Calculated properties

| crystal | space group | system | functional | WF [eV] |
|---|---|---|---|---|
| Pa₂ZnSi₂ (201) surface | #127 | - | r2SCAN | 3.60 |
| MoMn₅C₂ (100) surface | #65 | - | r2SCAN | 4.56 |
| VCr₂C (010) surface | #63 | treated as non-magnetic | r2SCAN | 4.54 |
| Hf₃TiN (001) surface | #12 | - | r2SCAN | 4.01 |
| CsAgSn₂ (100) surface | #227 | - | r2SCAN | 3.03 |
| BaAcTiS₄ (001) surface | #129 | - | r2SCAN | 2.87 |
| TiVMnC | I4mm | (110) surface | r2SCAN | 4.43 |
| Ir₂FeGa (211) surface | #225 | - | r2SCAN | 4.64 |
| Co₂ZrGe (111) surface | #225 | - | r2SCAN | 4.75 |
| CrFe₂P₃ (101) surface | #62 | - | r2SCAN | 5.00 |
| UTi | Pmma | (111) surface | PBEsol | 3.88 |
| Ta₅Re₂Os₈Al₅ (210) surface | #87 | - | r2SCAN | 4.80 |
| SrTh2H6 | P-3m1 | (01-13) surface | r2SCAN | 2.59 |
| TaNb₂ (101) surface | #139 | - | r2SCAN | 3.64 |
| NbWMn₄ (21-30) surface | #186 | - | r2SCAN | 4.05 |
| LaNi₂Rh₅B₂ (021) surface | #65 | - | PBEsol | 3.80 |
| Mg₂Rh₅ZnB₂ (110) surface | #127 | - | r2SCAN | 4.32 |
| VCr₂P₃ (11-22) surface | #193 | - | r2SCAN | 4.83 |
| Fe2MnSn | Cmcm | (010) surface | r2SCAN | 4.30 |
| Ti₂P (031) surface | #58 | - | r2SCAN | 3.90 |
| B₆Se (10-11) surface | #166 | - | r2SCAN | 5.45 |
| Ba₃Sn₄Ge₂ (01-12) surface | #164 | - | r2SCAN | 3.35 |
| Co2AlSi2 | P-3m1 | (11-20) surface, no spin | r2SCAN | 4.95 |
| Ni₂Pd₃ (103) surface | #129 | - | PBEsol | 5.02 |
| MoNi (101) surface | #129 | treated as non-magnetic | r2SCAN | 4.49 |
| TmFePt₆ (112) surface | #123 | - | r2SCAN | 4.89 |
| Ca₃GeS₂ (101) surface | #63 | - | r2SCAN | 2.72 |
| FeCoB (101) surface | #69 | - | PBEsol | 4.57 |
| Fe₆CoPt (111) surface | #200 | - | r2SCAN | 4.22 |
| Zr₃Re₃Si₂B (10-10) surface | #189 | - | r2SCAN | 4.08 |
| NiPd₂Zn (111) surface | #123 | - | r2SCAN | 4.58 |
| Pd₆Se (210) surface | #62 | - | r2SCAN | 4.84 |